formula, space group, system, method, formation enthalpy [eV]
barium platinum bismuth oxide (BaPtBiO6), P312, "neutral oxygen self-interstitial (O_i), vs. pure elements, 27 atoms/cell", DFT (PBEsol), 0.49
titanium copper oxide (Ti4Cu3O12), Im-3, "neutral oxygen self-interstitial (O_i), vs. pure elements, 38 atoms/cell", DFT (PBEsol), 1.52